compound & symmetry & case & functional & remark & result \\
\hline
Mo2CoB2 & Immm & (001) top surface, current in that plane and perpendicular to [100], single crystal with fully diffuse surfaces & r²SCAN + a Boltzmann size-effect model & not checked against measurements; its bulk resistivity comes from a calculation that missed its lab check & film resistivity ρ at t = 5 nm, T = 295 K 21.7 micro-ohm cm; film resistivity ρ at t = 10 nm, T = 295 K 18.7 micro-ohm cm; film resistivity ρ at t = 20 nm, T = 295 K 17.2 micro-ohm cm \\
SiH4 adsorbed on Si-terminated C54-TiSi2(111) precovered with 10.3 Cl per nm² & - & 1.36 nm² cell & r²SCAN+rVV10//rev-vdW-DF2 & the same calculation in rev-vdW-DF2 missed its lab check on clean surfaces; the surface itself rearranges; the layer rearranges into a lower form than its reference; the layer has a lower arrangement that the search missed; may include a further rebuilding of the surface & surface binding energy of the adsorbate, Eb (negative if bound) -0.19 eV \\
Ga-substituted SiGe (F-43m, 3.7% Ga occupancy on the Si site, 8.7×10²⁰ cm⁻³) & - & periodically doped ordered alloy, neutral impurities, r2SCAN cell parameters from before doping, excluding SOC & DFT (r2SCAN) & the same calculation in HSE06 missed its lab check & theoretical hole-induced band gap change in the pristine host (jellium model, equal carrier density) 0.019 eV; optical effective mass for the same hole doping modelled by a uniform neutralising background instead of dopants 0.326 m0; unscreened plasma energy of the pristine host with as many holes and a uniform compensating background charge 1.92 eV \\
reduced-density amorphous InGaZnO4 (ρ = 5.53 g cm⁻³) & - & O atom (neighbours Zn at 1.98 Å (which has 4 O), In at 2.05 Å (4 O), In at 2.11 Å (5 O); 2.74 Å from the defect) at an O vacancy (charge +1; the missing O was bonded to 1 In and 2 Ga; nearest metals Ga at 1.7 Å, In at 1.8 Å, Ga at 2.5 Å, Zn at 3.4 Å and In at 3.4 Å) & DFT (r2SCAN) & not checked against measurements; a learned potential made the glass; this form is never the stable one in HSE06 & isotropic component of the ¹⁷O hyperfine tensor -42.7 MHz; ¹⁷O hyperfine principal value (smallest in magnitude) -25.4 MHz; ¹⁷O hyperfine principal value (intermediate in magnitude) -25.7 MHz; largest-magnitude principal value of the ¹⁷O hyperfine tensor -77.0 MHz \\